Computed values

optB88-vdW//r2SCAN+rVV10 gives the reaction O-H* + Hf(OiPr)4 → O-Hf(OiPr)3* + iPrOH (Hf(OiPr)4 = tetraisopropoxohafnium) at a full inhibitor layer of (dimethylamino)trimethylsilane (bound by SiMe3(NMe2) + H* → SiC3H9* + C2H7N; 2.5 per nm²) on amorphous HfO$_2$ with 6.7×10¹⁴ OH/cm² (simulation cell cross-section 1.19 nm²) (remark: not checked against measurements; a surface atom is drawn up, over an unknown barrier; one patch of a glass that a learned potential made; the top may be a constrained point on the way into the layer) a transition-state energy (relative to the separated reactants) of -0.25 eV and a shift of the transition-state energy by the inhibitor (inhibited less uninhibited surface, each at its best site) of 2.34 eV.
r2SCAN+rVV10 gives the reaction Ta(NtBu)(NMe2)3 → Ta(NtBu)(NMe2)2* + NMe2* (Ta(NtBu)(NMe2)3 = (tert-butylimido)tris(dimethylamido)tantalum) at a full inhibitor layer of butanethiol (bound by BuSH → C4H9S* + ½ H2; 6.1 per nm²) on bare tungsten(110) (simulation cell cross-section 1.48 nm²) (remark: not checked against measurements; from a constrained structure, not a true saddle) a transition-state energy (relative to the separated reactants) of 8.42 eV, an activation barrier (from the adsorbed state) of 9.01 eV and a shift of the transition-state energy by the inhibitor (inhibited less uninhibited surface, each at its best site) of 12.74 eV.
rev-vdW-DF2//r2SCAN+rVV10 gives the reaction Y(MeCp)3 → Y(MeCp)2* + MeCp* (Y(MeCp)3 = tris(methylcyclopentadienyl)yttrium) at a full inhibitor layer of aniline (bound by aniline → C6H6N* + ½ H2; 4.5 per nm²), less one molecule per cell, on clean TiN(100) (simulation cell cross-section 1.78 nm²) (remark: not checked against measurements; a surface atom is drawn up, over an unknown barrier; from a constrained structure, not a true saddle) a transition-state energy (relative to the separated reactants) of 6.61 eV, an activation barrier (from the adsorbed state) of 7.27 eV and a shift of the transition-state energy by the inhibitor (inhibited less uninhibited surface, each at its best site) of 6.98 eV.
rev-vdW-DF2//r2SCAN+rVV10 gives the reaction [C2H5S]* + HfCl4 → Cl* + [C2H5S]HfCl3 at a full inhibitor layer of diethyl disulfide (bound by Et2S2 → 2 C2H5S*; 2.7 per nm²) on bare copper(111) (simulation cell cross-section 1.48 nm²) (remark: not checked against measurements; from a constrained structure, not a true saddle; the products lie above the transition state; the top may be a constrained point on the way into the layer) a transition-state energy (relative to the separated reactants) of -0.35 eV.